{"formula": "Al3GaAs3Sb", "sg": "Pm", "xc": "rSCAN", "remark": "doubtful: it includes the strain energy of another functional's geometry", "alloy formation enthalpy from the Pmm2 parent compounds Al4As3Sb and Ga4As3Sb [meV/atom]": 2.095}